Formula & Theory & Remark & Electronic energy change of the reaction, ΔE [eV] & Reaction free energy at 200 °C with each gas at 1 bar [eV] & Reaction free energy at 300 °C with each gas at 1 bar [eV] & Reaction free energy at 400 °C with each gas at 1 bar [eV] \\
\hline
reaction RuO4(g) + 1/3 (CH3)3CNH2(g) → Ru(s) + 4/3 CO2(g) + 1/3 NH3(g) + 4/3 H2O(g) & r²SCAN+rVV10//rev-vdW-DF2 & this method missed its lab check, putting depositions too far uphill & -5.06 & -6.24 & -6.48 & -6.72 \\
the reaction Al(CH3CH(CH2)CH3)3(g) + RuO4(g) → RuAl(s) + 3/2 CH3CH(CH3)CH3(g) + 3/2 CH3C(CH2)CH3(g) + 2 O2(g) & optB88-vdW//rev-vdW-DF2 & this method missed its lab check, putting depositions too far uphill & 2.33 & 0.06 & -0.39 & -0.84 \\